Simulation summary

| Crystal | Symmetry | System | Theory | Calculated band gap [eV] | expt. |
|---|---|---|---|---|---|
| rhombohedral CuLi4Br5 | No. 160 | +1% uniaxial strain parallel to [11-20] | HSE06 | 3.3 | - |
| monoclinic TaLaMg2O6 | No. 12 | - | HSE06 | 4.6 | - |
| wolframite-type WNiO4 | - | ++−− spin pattern | HLE16 | 0.9 | WNiO4 (wolframite, P2/c): band gap = 2.97 eV |
| rhombohedral V3Al4C6 | No. 166 | - | OFR2 | 0.0 | - |
| hexagonal Ni3C | No. 182 | ε_biax = +2.25% in the (10-10) plane, all other strains zero | HSE06 | 0.0 | - |
| rhombohedral ZrTiCN | No. 160 | -2.4% uniaxial strain parallel to [1-100] | v2-sregTM | 0.0 | - |
| cubic Co3Al | No. 221 | (001) plane strained biaxially by +1.5% | LDA | 0.0 | - |
| Li7TaO6 | R3 | +1.5% shear strain between [0001] and [11-20] | HSE06 | 6.1 | - |